Calculated properties

| formula | space group | system | functional | result |
|---|---|---|---|---|
| CuAlBr<sub>4</sub> | P-42c | - | r²SCAN+rVV10 | minimum aluminum–bromine bond distance d<sub>min</sub> 2.32 Å; minimum copper–bromine bond distance d<sub>min</sub> 2.44 Å |
| ZnBeTe<sub>2</sub> | Cm | at 600 K | r²SCAN+rVV10 | median free path ℓ of the phonons that carry heat 72 nm; median group velocity of heat-carrying phonons 2.1 km s⁻¹; median τ<sub>ph</sub> (heat carriers) 33 ps |